DFT results

| crystal | symmetry | functional | minimum optical phonon frequency ω$_{min}$ at the Γ point (imaginary modes negative) [cm⁻¹] |
|---|---|---|---|
| Al$_2$YLaSe$_6$ | R32, #155 | SevenNet-l3i5 (machine-learned potential) | -104.9 |